Calculated properties

compound; case; functional; remark; O 1s BE (vs. E_vac of the adsorbate-free surface, one-point calibration to experiment) [eV]; O 1s binding energy shift relative to the substrate peak [eV]
hydroxylated monoclinic HfO2(-111) surface (2.3 terminal OH/nm², 2.3 bridging OH/nm²); "surface O atom (bonded to 3 Hf, and to Hf of the adsorbate; 1.2 Å below the adsorbate-free surface's top heavy atom) beside reacted HfCl4 (split into Cl3Hf (on Hf and O) and Cl (on Hf)), surface coverage 0.76 nm⁻²"; PBEsol ΔSCF on r²SCAN+rVV10 geometries; "its lab check passed, but had no case like this; other products may be lower"; 535.18; -0.17
α-cristobalite SiO2(101) with 4.9 single silanols per nm²; "O atom (in CH4InO; bonded to H and In; accepting an H bond from O) of the adsorbed product of the step O-InMe2* + H2O → O-InMe(OH)* + CH4 (earlier: InMe3 binds at O-H and loses Me as CH4), coverage 0.61 per nm²"; HSE06 ΔSCF on r²SCAN+rVV10 geometries; "its lab check passed, but had no case like this; the product may have lower forms"; 537.34; -0.61